Simulation summary

Crystal; Space group; Theory; Result
CaZn(CO3)2; R-3, rhombohedral; HSE; theoretical E_g^dir 7.12 eV
VB3; C2/m; r²SCAN; phonon-limited resistivity at 300 K along the most conductive direction (r2SCAN, with any spin-orbit correction) 8.61 uOhm cm